## In3P2As (Cm), neutral As-on-P antisite, 30-atom cell, from the pure elements
PET-OMat-S (machine-learned potential) results
ΔEf: 0.02 eV

## In6P3SbAs2 (P31m), (10-10) surface, 12.8 Å film
GGA-PBEsol results
surface energy σ: 0.50 J m-2

## (100) YAlSi surface (Cmcm), 6.0 Å thick layer
AM05 results
average DOS within approximately ±0.2 eV of the Fermi level: 0.442 states/eV per atom

## (11-20) Al3AsSb2 surface (P3m1), 6.4 Å thick layer
MACE-MPA-0+D3(BJ) (machine-learned potential) results
surface energy σ: 0.71 J m-2

## Mg2Sn3O8 (P6_3mc), neutral V_{Mg} center (4-fold site), 26 atoms per supercell
HSE06@PBE results
theoretical gap between the highest occupied and lowest unoccupied levels: 1.923 eV
total spin magnetic moment of the cell: 2 μ_B
maximum spin magnetic moment on a single atom: 0.371 μ_B

## In9Ga3Se9Te2S (P31m)
PBE+D3(BJ) results
ΔEf: -0.44 eV per atom

## (001) B20 PtAl surface (P2_13), 4.9 Å thick layer
r²SCAN results
WF: 4.77 eV

## MoVS2Se2 (P-6m2), I substituting for S, 1 in 8
PBE+D3(BJ) results
remark: doubtful
average DOS within approximately ±0.4 eV of the Fermi level: 0.372 states/eV per atom

## (010) GeSi2N4 surface (P2_1/m), 7.4 Å thick layer
LDA results
surface energy σ: 2.85 J m-2

## InGaSe2 (Cm)
HSE06@PBE results
theoretical lowest direct bandgap: 1.100 eV

## WMoTe4 (Cm), sheet, 1 layer
PBE+D3(BJ) results
cleavage energy Ecl: 0.59 J m-2

## HfZr2N3 (I4/mmm), neutral V_{Zr} center, 30-atom simulation cell, with respect to the elemental phases
r²SCAN results
remark: doubtful: it includes the strain energy of another functional's geometry
ΔEf: 1.96 eV

## (11-20) ferroelectric LN surface (R3c), 7.8 Å thick layer
PET-OMAD-S+D3(BJ) (machine-learned potential) results
surface energy σ: 1.62 J m-2

## (100) GeSiN2O surface (P2_1), 9.7 Å thick layer
HSE06@PBE results
E_vac − E_VBM: 7.73 eV

## (100) CoCrSi2 surface (P2_1), 9.1 Å thick layer
GGA-PBE results
WF: 4.72 eV

## InGa5PAs5 (P3m1), neutral Cu_{i} center, 36-atom simulation cell, with respect to the elemental phases
PBE+D3 results
remark: doubtful: it includes the strain energy of another functional's geometry
ΔEf: 1.93 eV

## hafnium titanate (Cm), N_{O} center (next to 1 Hf and 2 Ti), dopant: N, 6.25%
vdW-DF2 results
theoretical widest DOS gap near the Fermi level EF: 1.673 eV
theoretical gap between the highest occupied and lowest unoccupied levels: 0.705 eV
measured: HfTiO4 (orthorhombic, Pbcn): optical gap 3.42 eV (film, annealed, indirect allowed transition, XPS Hf:Ti 0.38:0.62, optical absorption)

## H5As2PO10 (P-1)
r2SCAN+D3(BJ) results
mean interatomic distance between phosphorus and its 4 nearest neighbouring atoms: 1.685 Å

## Ga4TeSeS2, ultrathin sheet
WC results
electron affinity: 3.69 eV

## TaMoSSe3 (P3m1), Cl_{Se} center (site 1 of 3), +1% equibiaxial strain parallel to (0001), Cl doping level 16.7%
PBE+D3(BJ) results
length of lattice vector a: 3.354 Å
c: 12.46 Å
⟨dNN⟩ (dopant site, 3-fold coordination): 2.546 Å
change in cell volume per atom: 0.077 %

## (10-10) wurtzite gallium(III) nitride surface (P6_3mc), 11.2 Å thick layer
GGA-PBE results
E_vac − E_VBM: 5.66 eV
measured: GaN (P63mc): ionisation energy 7.5 eV (p-type; sum of electron affinity and band gap)

## BiSbSe2Te (C2/m), ultrathin sheet, 2-layer
PBEsol+D3 results
E_vac − E_VBM: 5.13 eV

## Zn3S2Se (P2_1), P_{S} center (site 1 of 2), site fraction 1/8
RPBE results
remark: doubtful
total spin magnetic moment of the cell: 0.285 μ_B
maximum spin magnetic moment on a single atom: 0.058 μ_B

## TaSTe (R3m), ultrathin sheet, 1-layer slab
r2SCAN+D3(BJ) results
remark: doubtful
WF: 4.95 eV